{"compound": "In0.5Ga0.5P/Hg0.4375Zn0.5625S0.9375Te0.0625 on Ge(110)", "method": "HSE06 with spin–orbit coupling", "hole barrier from the first layer into the second [eV]": 0.360, "calculated first layer's gap [eV]": 1.944, "calculated second layer's gap [eV]": 1.463}
{"compound": "Fe(110)/monolayer SnS2", "method": "r2SCAN+rVV10 with HSE06 band edges", "remark": "the sheet didn't stay whole; this method failed a lab check: a barrier's change between two contacts, against spectra", "electron barrier [eV]": 0.45, "hole barrier [eV]": 2.013}